Computed values

Compound  Case  Functional  Remark  Mean cation–anion bond length in cation layer 1 (numbered from the surface, average of the two faces) [angstrom]  Mean cation–anion bond length in cation layer 2 (numbered from the surface, average of the two faces) [angstrom]  Mean cation–anion bond length in cation layer 3 (numbered from the surface, average of the two faces) [angstrom]
a free-standing (010) film of 6 cation layers cut from antipolar orthorhombic (Pbca) HfO2  indexed on a 10.0 × 5.2 × 5.0 Å cell, at -3% biaxial strain, bare  r2SCAN+rVV10  not checked against measurements  2.030  2.108  2.114